Calculations on Sr2CoAl (#160) with HSE06 yield an elastic Debye temperature of 145.5 K.
Calculations on SrScS2 (R-3m) (on the lattice of CaScS2) with PBEsol yield an elastic Debye temperature of 467.0 K.
With r2SCAN, we obtain for MgAg2HfSe4 (#82) an elastic Debye temperature of 154.2 K.
Calculations on LiPtPd2 (P4/mmm) with PBEsol yield an elastic Debye temperature of 318.7 K.
Calculations on WAu3 (#59) with PBEsol yield an elastic Debye temperature of 222.1 K.
With r2SCAN, we obtain for K2TlBr3 (#71) an elastic Debye temperature of 141.3 K.
Calculations on Ga2In4AsSb5 (#25) with PBEsol yield an elastic Debye temperature of 212.7 K.
Calculations on CoNiCu (#156) with MACE-MPA-0 (machine-learned potential) yield an elastic Debye temperature of 444.8 K.
Calculations on ScAg5 (#12) with r2SCAN yield an elastic Debye temperature of 233.1 K.
Calculations on cadmium orthosilicate (#55) with r2SCAN yield an elastic Debye temperature of 461.7 K.
Calculations on IrPt2Cu3 (Pmmm) with PBEsol yield an elastic Debye temperature of 302.9 K.
With PET-OMat-S (machine-learned potential), we obtain for TiPtSi (#186) an elastic Debye temperature of 335.5 K.
With PBEsol, we obtain for Be2Zn3SSe4 (I-4m2) an elastic Debye temperature of 340.1 K.
Calculations on CaH2F4 (#70) with HSE06 yield an elastic Debye temperature of 458.4 K.
With vdW-DF3-opt2, we obtain for Ba2BiH (#129) an elastic Debye temperature of 188.2 K.
With HISS+SOC, we obtain for BaTl2Se2O8 (R-3m) an elastic Debye temperature of 113.6 K.
With r2SCAN, we obtain for Ta2Pb (#139) an elastic Debye temperature of 274.7 K.
With r2SCAN, we obtain for Cs4Rb2SbP (#187) an elastic Debye temperature of 104.7 K.
With MACE-MPA-0 (machine-learned potential), we obtain for AgAlGeO4 (#82) (I-4 order with 33% unlike pairs) an elastic Debye temperature of 303.7 K.
With rigid-ion Morse (force field), we obtain for ZnAl2SnO6 (#146) (R3 order with 77% unlike pairs) an elastic Debye temperature of 632.1 K.
With r2SCAN, we obtain for Zr2CdAl (#123) an elastic Debye temperature of 314.4 K.
With r2SCAN, we obtain for ZnAt2 (#122) an elastic Debye temperature of 92.65 K.
Calculations on Ga2Al3PAs4 (Imm2) with MACE-MPA-0 (machine-learned potential) yield an elastic Debye temperature of 354.6 K.
With PBEsol, we obtain for Ta5In3 (#65) an elastic Debye temperature of 277.1 K.